Na$_{2}$ZnS$_{2}$ (Ibam, No. 72); HSE06+D3; calculated E$_{g}$: 3.76 eV
Cd$_{3}$I$_{4}$BrCl (Pmmn, No. 59); r²SCAN+rVV10; calculated E$_{g}$: 2.22 eV
LaAgTa$_{4}$O$_{12}$ (Amm2, No. 38); HSE06; calculated E$_{g}$: 3.34 eV
calcium metaborate-I; HSE06; calculated E$_{g}$: 7.13 eV
mercury(II) molybdate (I4$_{1}$/a, No. 88); HSE06; calculated E$_{g}$: 3.04 eV
BiAlWO$_{6}$ (P3, No. 143); HSE06; calculated E$_{g}$: 3.21 eV
B$_{4}$P$_{4}$N$_{4}$Se$_{3}$ (P3, No. 143); HSE06; calculated E$_{g}$: 3.15 eV
Li4CuBeGe2 (P-6m2); r2SCAN; calculated E$_{g}$: 0.00 eV
N-niobium(V) oxide (C2/m, No. 12); HSE06; calculated E$_{g}$: 3.05 eV [measured: Nb2O5 (orthorhombic, Pbam): band gap = 3.5 eV]
Al$_{2}$UO$_{6}$ (P4$_{2}$/mnm, No. 136); DD-r²SCANH with spin-orbit coupling; calculated E$_{g}$: 3.92 eV
inverse perovskite strontium lithium hydride (Pm$\bar{3}$m, No. 221); HSE06; calculated E$_{g}$: 2.77 eV
ZnAl$_{2}$SiP$_{4}$ (P$\bar{4}$2m, No. 111); r²SCAN+rVV10; calculated E$_{g}$: 1.40 eV